We ran r2SCAN on La3Mg3Zn8 in Immm and found that its incompressibility is 60 GPa.